Task: estimate the r2SCAN+rVV10 result for a Ti atom (bonded to 4 F, and to 2 O of the surface) of intact adsorbed TiF4 on amorphous HfO2 with 6.7 OH groups/nm² (adsorbed at an areal density of 0.84/nm²) (remark: one small patch, and a learned potential made the glass; partly dissociated, with a bond stretched by over 18%; a bond of the surface opens).
Answer: shortest bond length Ti-F 1.77 Å, longest bond length Ti-F 2.08 Å, shortest bond length Ti-O (to the surface) 1.98 Å, longest bond length Ti-O (to the surface) 2.03 Å and height above the adsorbate-free surface's top heavy atom 0.0 Å

Q: What does r2SCAN+rVV10 give for a Ti atom (bonded to 4 F, and to 2 Si of the surface) of intact adsorbed TiF4 on clean C54-TiSi2(001) (adsorbed at an areal density of 0.64/nm²) (remark: the thin slab distorts; the surface is metastable, as it has a lower form)?
A: The shortest bond length Ti-F is 1.80 Å, the longest bond length Ti-F is 2.02 Å, the bond length Ti-Si (to the surface) is 2.64 Å and the height above the adsorbate-free surface's top heavy atom is 2.1 Å.